First-principles data

Within HISS, the (110) surface of B4CO4 [I-4] (4.0 Å film) is found to have a calculated Eg^dir of 6.329 eV.